β-Ga2O3 (C2/m), Be on Ga's site next to interstitial Li, charge +1, spin 1/2, on the Ga site with 4 O at a mean 1.84 Å, about Cs symmetry, nucleus: Ga with 6 O at 1.91 to 2.08 Å, 2.08 Å from the atom with the most spin, mean of 2 alike by r2SCAN on HSE06 geometries (remark: the isotropic part lacks core polarization; in a test radical the isotropic part was over 25% off the all-electron value) -> gallium-69 contact hyperfine constant -55.7 MHz, Ga-69 dipolar hyperfine constant A_dip (A∥ = A_iso + 2A_dip) 0.50 MHz
GaN, nearest-neighbor In_Ga–Mn_Ga pair, charge +2, spin 1, about C1 symmetry, nucleus: Ga with 4 N at 1.92 to 2.05 Å, 3.19 Å from the atom with the most spin by PBEsol on HSE06 geometries (remark: the isotropic part lacks core polarization) -> gallium-69 contact hyperfine constant 25.6 MHz, Ga-69 dipolar hyperfine constant A_dip (A∥ = A_iso + 2A_dip) 2.54 MHz